Simulation summary

Task: estimate the HSE06 result for carbon-site lead (Pb_{C}) in 4H-SiC in P63mc (at the 2b Wyckoff position with 4 Si nearest neighbours, average distance 1.88 Å).
Answer: d_NN(Pb–Si) at q = +3 2.32 Å, Pb dopant offset from the lattice site at q = +3 0.11 Å, d_NN(Pb–Si) at q = +2 2.34 Å, Pb dopant offset from the lattice site at q = +2 0.09 Å, d_NN(Pb–Si) at q = +1 2.33 Å and Pb dopant offset from the lattice site at q = +1 0.06 Å